Calculated properties

1. Mg$_3$O$_6$Sc$_2$ in R3m: r²SCAN+rVV10 volume 12.1 Å³/atom